r2SCAN run on non-crystalline InGaZnO4, Zn atom (bonded to 5 O; 2.63 Å from the defect) at interstitial H (charge +1; as a hydroxyl; nearest metals Zn at 2.5 Å, Ga at 2.5 Å, In at 2.6 Å, Zn at 2.6 Å and In at 2.9 Å) (remark: not checked against measurements; a learned potential made the glass; includes a lasting rearrangement of the glass; without the cell's charged background, about 0.2 eV higher per unit of positive charge; with the core hole its sign may differ) finished: initial-state ΔBE(Zn 1s) vs. the Zn mean in the defect-free film = 0.13 eV, defect-induced initial-state shift in the Zn 1s binding energy of the same atom = -0.13 eV